{"formula": "ordered WSe1.5Te0.5", "sg": "P-3m1", "case": "ordered, space group P-3m1, 20% unlike pairs", "xc": "optB86b-vdW", "computed E_g [eV]": 0.41}
{"formula": "NaCl-type cuprous chloride", "xc": "PBEsol+D3(BJ)", "computed E_g [eV]": 0.86, "experiment": "CuCl (F-43m): band gap 3.4 eV"}
{"formula": "D0a MoNi3", "case": "strained +0.75% in shear between [010] and [001]", "xc": "DFT (PBEsol)", "computed E_g [eV]": 0.00}
{"formula": "CdSnO2", "sg": "P4mm", "xc": "vdW-DF", "computed E_g [eV]": 1.14}